Computed values

When Na2AcYTe2S2 (P2/m, monoclinic) is calculated with DFT (r2SCAN) (remark: doubtful: the cell and its end members may not have kept one structure), the mixing energy relative to Na2AcYS4 and Na2AcYTe4 in the P2/m structure is 78.19 meV per atom.